Simulation summary

Formula & Space group & Case & Functional & Remark & Result \\
\hline
Mg$_2$V$_2$O$_7$ & P-1, no. 2 & - & rev-vdW-DF2 & - & theoretical smallest direct gap 2.771 eV \\
TiMnRhGe & F-43m, no. 216 & - & SCAN & - & volume 13 Å³/atom \\
Zr$_2$V$_2$SnGe & Imma, no. 74 & - & PET-MAD-S 1.6 (machine-learned potential) & - & shear modulus (Hill average) 45.30 GPa; Young's modulus (Hill average) 121.3 GPa; highest zone-centre vibration of the computed cell 278.9 cm⁻¹; energy of mixing from ZrVSn and ZrVGe in the P4/nmm structure 31.71 meV/atom; Poisson's ratio (Hill average) 0.339; longitudinal speed of sound in a polycrystal 5.105 km/s \\
Cs2LiOCl & P4/mmm & - & LDA & - & formation energy -1.7 eV/atom \\
Fr$_2$MgH$_4$ & I4/mmm, no. 139 & - & PBEsol & - & bulk modulus 17 GPa \\
KNO$_3$-III & - & +1% biaxial strain in the (10-10) plane & PBEsol & without LO-TO splitting & highest zone-center phonon 1381 cm-1 \\
TiMo$_5$Si$_4$ & P4/mmm, no. 123 & - & HSE06 & - & formation energy -0.1 eV/atom \\
Ti$_2$RuAl & Immm, no. 71 & - & MACE-MPA-0 (machine-learned potential) & - & shear modulus (Hill average) 71.95 GPa; Young's modulus (Hill average) 187.2 GPa; Poisson's ratio (Hill average) 0.301; longitudinal speed of sound in a polycrystal 6.473 km/s; transverse speed of sound in a polycrystal 3.453 km/s; elastic Debye temperature 461.7 K \\